Computed values

| Crystal | Method | Conduction band offset (ZnSe relative to MgS0.875Se0.125) [eV] | Valence band offset (MgS0.875Se0.125 relative to ZnSe) [eV] | Computed band gap of MgS0.875Se0.125 [eV] | Computed band gap of ZnSe [eV] |
|---|---|---|---|---|---|
| junction between MgSSe (Se content 12.5%) and ZnSe, pseudomorphic on GaAs(001) | HSE06 with spin–orbit coupling | -0.528 | -1.39 | 4.23 | 2.32 |